{"compound": "clean Mo(110) surface", "system": "C atom (bonded to O and 2 C, and to Mo of the surface) of intact adsorbed acetone, surface concentration Γ = 0.89 nm⁻²", "method": "r2SCAN+rVV10", "d_C-O [angstrom]": 1.46, "length of the shortest carbon–carbon bond [angstrom]": 1.50, "longest C-C bond distance [angstrom]": 1.51, "carbon–molybdenum bond distance to the surface [angstrom]": 2.17, "vertical distance above the highest heavy atom of the adsorbate-free surface [angstrom]": 2.2}